Computed values

Task: estimate the r2SCAN+D3(BJ) result for TiSHBr (space group R3m) (on the lattice of TiSHCl).
Answer: computed minimum direct band gap 1.593 eV

Q: What does TM give for K3NbSe2Te2 (space group Fmm2, orthorhombic)?
A: The computed minimum direct band gap is 1.386 eV.

Q: What does GGA-PBEsol give for LiCaLuF6 (space group P3, trigonal) (uniaxial strain ε = +0.8% along [1-100])?
A: The computed minimum direct band gap is 7.713 eV.

Task: estimate the DD-RSH-CAM result for xenon (space group P6_3/mmc, hexagonal) (P = 4 GPa).
Answer: computed minimum direct band gap 9.458 eV
In experiments on Xe (solid, Fm-3m) at ambient pressure, the band gap is 9.28 eV (exciton absorption spectrum).

Q: What does optPBE-vdW give for Ge3PO4F3 (space group R3, rhombohedral)?
A: The computed minimum direct band gap is 4.525 eV.

Task: estimate the rev-vdW-DF2 result for C2H3AgClN (space group P21/m) (at 1.5 GPa).
Answer: computed minimum direct band gap 3.030 eV

Q: What does GW (G0W0@r2SCAN) give for Ag3SO3F3 (space group R3)?
A: The computed minimum direct band gap is 2.286 eV.

Task: estimate the mBJ result for PdGeS (space group Pca21) (+1.5% biaxial strain in the (010) plane, other dimensions held).
Answer: computed minimum direct band gap 0.615 eV

Task: estimate the LAK result for HfTi3O8 (space group Cm, monoclinic).
Answer: computed minimum direct band gap 3.145 eV

Q: What does evGW0@r2SCAN give for Ag2CaGeS2Se2 (space group Fmm2, orthorhombic)?
A: The computed minimum direct band gap is 2.364 eV.

Task: estimate the HSE06+D3 result for ScSb3Se4TeS (space group Pm, monoclinic) (P = 4.5 GPa).
Answer: computed minimum direct band gap 0.775 eV

Task: estimate the LDA result for Mg4CdZnS6 (space group P2/m, monoclinic) (P = 2 GPa).
Answer: computed minimum direct band gap 1.516 eV

Q: What does TASK give for CsK2I3 (space group P-3m1, trigonal)?
A: The computed minimum direct band gap is 6.972 eV.

Q: What does HSE12s give for InSbSSe2 (space group P3m1, trigonal)?
A: The computed minimum direct band gap is 0.886 eV.

Task: estimate the HSE06@PBE result for LaYAl2O6 (space group Imm2) (+0.8% uniaxial strain along [100]).
Answer: computed minimum direct band gap 5.992 eV

Q: What does HSE06+D3 give for LaF2I (space group R-3m, rhombohedral) (+3% (0001) biaxial strain)?
A: The computed minimum direct band gap is 5.007 eV.

Task: estimate the r2SCANh result for C10H8Br2Cl2N2Pt (space group P-1, triclinic) (P = 1 GPa).
Answer: computed minimum direct band gap 3.002 eV

Q: What does TM give for In2Al4As5Sb (space group P3m1) (at 2 GPa)?
A: The computed minimum direct band gap is 0.800 eV.

Q: What does DD-RSH-CAM give for C4S6 (space group P21/c)?
A: The computed minimum direct band gap is 3.326 eV.

Task: estimate the rev-vdW-DF2 result for GeF2O3S2 (space group P3_121, trigonal).
Answer: computed minimum direct band gap 0.912 eV

Task: estimate the HSE06+D3(BJ) result for gallium sesquisulfide (space group R-3m, rhombohedral) (P = 6 GPa).
Answer: computed minimum direct band gap 1.303 eV
Experiment gives Ga2S3 (Cc) at ambient pressure a band gap of 3.2 eV.

Task: estimate the HSE result for ZnBr3 (space group C2, monoclinic).
Answer: computed minimum direct band gap 3.619 eV and hole effective mass (harmonic mean over directions) 1.765 mₑ

Q: What does GW (G0W0@r2SCAN) give for Al2CF2 (space group R-3m, rhombohedral)?
A: The computed minimum direct band gap is 3.107 eV.

Task: estimate the HSE06+D3(BJ) result for C2N2Se (space group Cmce, orthorhombic) (P = 2 GPa).
Answer: computed minimum direct band gap 4.566 eV

Task: estimate the DSH result for alpha-NbO2 (space group I41/a) (+1% biaxial strain in the (001) plane, other dimensions held).
Answer: computed minimum direct band gap 1.728 eV

Task: estimate the HSEsol result for CH7P7O4 (space group Pc) (at 4.5 GPa).
Answer: computed minimum direct band gap 1.864 eV

Task: estimate the evGW0@r2SCAN result for MgZn2HgTe4 (space group I-4).
Answer: computed minimum direct band gap 2.062 eV

Q: What does B1WC give for SrBi2S4 (space group R-3m)?
A: The computed minimum direct band gap is 1.859 eV.

Task: estimate the GGA-PBEsol result for Ca2GaNbO6 (space group I4/m) (on the lattice of Sr2GaNbO6).
Answer: computed minimum direct band gap 3.504 eV

Q: What does HSE give for LuSbO4 (space group P2/c, monoclinic) (using the LuBiO4 cell parameters)?
A: The computed minimum direct band gap is 3.420 eV.

Q: What does LC-ωPBE give for C5H6N2O4 (space group P-1, triclinic) (P = 6 GPa)?
A: The computed minimum direct band gap is 10.27 eV.

Q: What does B3PW91 give for CaZnCdSeO6 (space group R3, rhombohedral) (remark: doubtful: the cells may differ in a second way, such as a distortion that only some of them made, so their differences needn't come from the stated change)?
A: The computed minimum direct band gap is 3.734 eV.